Computed values

1. amorphous In-Ga-Zn-O (In:Ga:Zn = 1:2:1), Ga atom (neighbours O at 1.82, 1.89 and 1.94 Å; H at 1.60 Å; nearest metal Zn at 3.19 Å; 1.6 Å from the defect) at an O vacancy holding one H (charge -1; as H on metal; the missing O was bonded to 1 In, 1 Ga and 1 Zn; nearest metals Ga at 1.8 Å, Zn at 2.1 Å, In at 2.6 Å, Zn at 3.0 Å and Ga at 3.2 Å): r2SCAN ΔSCF (remark: not checked against measurements; a learned potential made the glass; it may ionize in a larger cell; metals trap two of the electrons, and in HSE06 such forms are almost never as stable as charge +1; without the cell's charged background, about 0.2 eV higher per unit of positive charge) core-level Ga 2p binding-energy shift (relative to its element's mean in the defect-free film) 0.27 eV
2. amorphous Al2O3 on β-Ga2O3(-201), Ga atom (bonded to 5 O at 1.81 to 2.09 Å; 2.5 Å from the defect's centre; 0.1 Å into the β-Ga2O3 from the interface) at interstitial H (charge +1; 0.1 Å into the amorphous Al2O3 from the interface) in a stack: PBEsol ΔSCF on HSE06 geometries (remark: atoms' shifts narrowly missed their lab check; one small model of the interface; the glass has partly ordered) core-level Ga 2p binding-energy shift (relative to the mean line inside the β-Ga2O3 without the defect) 0.90 eV, initial-state part of the Ga 2p shift (relative to the mean line inside the β-Ga2O3 without the defect) 0.91 eV, final-state (screening) part of the Ga 2p shift (relative to the mean line inside the β-Ga2O3 without the defect) -0.01 eV
3. SiO2 on GaN(1-100), Ga atom (bonded to 1 O at 1.87 Å and 3 N at 1.92 to 2.07 Å; 2.8 Å from the defect's centre; 1.6 Å into the GaN from the interface) at an N vacancy with added 2 H (charge 0; spin moment 1 μB; 0.3 Å into the amorphous SiO2 from the interface) in a stack: HSE06 ΔSCF (remark: atoms' shifts narrowly missed their lab check; one small model of the interface; the mean of any spin-split line; atoms move off their sites; a lower structure may be missing) core-level Ga 2p binding-energy shift (relative to the same atom without the defect) -0.19 eV
4. amorphous In-Ga-Zn-O (In:Ga:Zn = 3:2:1), metal with a share of the trapped electrons at interstitial H (charge -1; with two electrons trapped on metals): LAK ΔSCF on r2SCAN geometries (remark: not checked against measurements; a learned potential made the glass; without the cell's charged background, about 0.2 eV higher per unit of positive charge; most sites may ionize in a larger cell; some sites aren't minima in HSE06; some sites include a lasting rearrangement of the glass; most sites are probably less stable than at charge +1) core-level Ga 2p binding-energy shift (relative to its element's mean in the defect-free film, mean over 5 sites where that is Ga) -0.82 eV, core-level Ga 2p binding-energy shift (relative to its element's mean in the defect-free film, lowest of 5 sites where that is Ga) -1.41 eV, core-level Ga 2p binding-energy shift (relative to its element's mean in the defect-free film, highest of 5 sites where that is Ga) -0.43 eV
5. amorphous In-Ga oxide (In:Ga = 1:5), Ga atom (with a share of the trapped electrons; neighbours O at 1.89, 1.89 and 1.93 Å; H at 2.02 Å; nearest metal In at 2.70 Å; 1.59 Å from the defect) at an O vacancy holding one H (charge -1; as H on metal; the missing O was bonded to 1 In and 2 Ga; nearest metals Ga at 1.6 Å, Ga at 2.0 Å, In at 2.2 Å, Ga at 3.3 Å and Ga at 3.3 Å): r2SCAN ΔSCF (remark: not checked against measurements; a learned potential made the glass; metals trap two of the electrons, and in HSE06 such forms are almost never as stable as charge +1; without the cell's charged background, about 0.2 eV higher per unit of positive charge) core-level Ga 2p binding-energy shift (relative to its element's mean in the defect-free film) -0.27 eV
6. amorphous HfO2 on amorphous In3GaZn2O8, Ga atom (bonded to 1 H at 1.69 Å and 3 O at 1.79 to 1.85 Å; bonded to the added H; 1.0 Å into the amorphous In3GaZn2O8 from the interface) at an O vacancy with added 2 H (charge +2; 0.4 Å into the amorphous In3GaZn2O8 from the interface) in a stack: PBEsol ΔSCF on HSE06 geometries (remark: atoms' shifts narrowly missed their lab check; one small model of the interface) core-level Ga 2p binding-energy shift (relative to the same atom without the defect) 0.85 eV, initial-state part of the Ga 2p shift (relative to the same atom without the defect) 1.12 eV, final-state (screening) part of the Ga 2p shift (relative to the same atom without the defect) -0.27 eV
7. zinc-blende InP (F-43m), Ga on P's site, charge +4, atom: Ga with 3 P at 2.70 Å and 6 In at 3.07 to 3.41 Å, part of the defect: r2SCAN ΔSCF (remark: such values missed their lab check, which had only other elements; one k-point can split like atoms by about 0.3 eV; less sure, as charge may have moved towards the hole) core-level Ga 2p binding-energy shift (relative to Ga on P's site at charge -2) 3.76 eV, final-state (screening) part of the Ga 2p shift (relative to Ga on P's site at charge -2) 0.42 eV
8. amorphous Ga-Zn oxide (Ga:Zn = 2:1), Ga atom (with a share of the trapped electrons; neighbours O at 1.91, 1.91, 2.04 and 2.28 Å; nearest metal Ga at 2.46 Å; 4.2 Å from the defect) at interstitial H (charge -1; as a hydroxyl; nearest metals Zn at 2.4 Å, Ga at 2.4 Å, Ga at 2.4 Å, Zn at 2.5 Å and Ga at 2.6 Å): HSE06 ΔSCF on r2SCAN geometries (remark: not checked against measurements; a learned potential made the glass; metals trap two of the electrons; includes a lasting rearrangement of the glass; without the cell's charged background, about 0.2 eV higher per unit of positive charge) core-level Ga 2p binding-energy shift (relative to its element's mean in the defect-free film) -0.61 eV